Computed values

We ran PBE on substitutional Sr on the Y site (Sr$_\text{Y}$) in rock-salt YSb (substitution level 1/16) and found that its density of states within about 0.4 eV of the Fermi level is 0.176 states/eV per atom.

We ran PBEsol on substitutional Li on the Ge site (Li$_\text{Ge}$) in Co$_3$GeSnS$_2$ (R-3m) (substitution level 1/4) (remark: doubtful: the average over energy may be far from the value at the Fermi level itself, and can even change the other way) and found that its density of states within about 0.4 eV of the Fermi level is 0.542 states/eV per atom.